Calculated properties

crystal, functional, longest Al-F bond length in the adsorbate [Å]
Al(N(CH3)2)F2 on the Al-terminated Al3Ta(110) surface, rev-vdW-DF2, 1.85